First-principles data

Compound & Case & Method & Remark & Result \\
\hline
elementary step HCOOH* → HCOO* + H* over Ru(10$\bar{1}$5) in the presence of 1.8 adsorbed PhEt molecules per nm² & 1.69 nm² cell, PhEt: ethylbenzene & RPBE//rev-vdW-DF2 & any barrier to entering the layer is left out & apparent activation barrier, referenced to the gas-phase reactant 0.22 eV \\
MoOCl$_{4}$* → MoOCl$_{3}$* + Cl* on Mo(321) precovered with 16.2 B/nm² & slab cell with a surface area of 1.11 nm² & RPBE//rev-vdW-DF2 & the search may have missed a lower arrangement of the layer; the top lies below the separated reactants or products & apparent activation barrier, referenced to the gas-phase reactant -2.07 eV; ΔE$_{TS}$ relative to the clean surface (gas-phase reference for both) 2.53 eV \\
reaction Ir(EtCp)(chd)* → Ir(chd)* + (EtCp)* on Ir(111) precovered with 5.6 CO per nm² & 1.61 nm² cell, chd: 1,3-cyclohexadiene & optB88-vdW//rev-vdW-DF2 & the same calculation in rev-vdW-DF2 missed its lab check on clean surfaces' barriers; any barrier to entering the layer is left out; DFT didn't follow the whole path; the saddle is mainly another motion than the bond's breaking & apparent activation barrier, referenced to the gas-phase reactant -0.67 eV \\
the reaction Rh(EtCp)(chd)* → Rh(cyclo[CH2CHCHCHCHCH])(EtCp)* + H* on Rh(111) precovered with 7.6 CO per nm² & 1.57 nm² cell, chd: 1,3-cyclohexadiene & r2SCAN+rVV10//rev-vdW-DF2 & the same calculation in rev-vdW-DF2 missed its lab check on clean surfaces' barriers; any barrier to entering the layer is left out; the slab's lower magnetic state isn't used & apparent activation barrier, referenced to the gas-phase reactant -1.74 eV \\
reaction Al(N(CH3)2)3* → Al(N(CH3)2)2* + N(CH3)2* on Al-terminated RuAl(100) precovered with 1.9 PF3 per nm² & slab cell with a surface area of 1.61 nm² & rev-vdW-DF2 & this method missed its lab check on clean surfaces' barriers; only an estimate, as no saddle converged; a reactant or product has no intact minimum & apparent activation barrier, referenced to the gas-phase reactant -1.97 eV; ΔE$_{TS}$ relative to the clean surface (gas-phase reference for both) 0.20 eV \\
the reaction Si3H8* → SiH3SiH2SiH2* + H* on Co/Si-terminated CoSi(100) precovered with 3.4 CO per nm² & 1.17 nm² cell & r2SCAN+rVV10//rev-vdW-DF2 & the same calculation in rev-vdW-DF2 missed its lab check on clean surfaces' barriers; the slab's lower magnetic state isn't used & apparent activation barrier, referenced to the gas-phase reactant -2.61 eV \\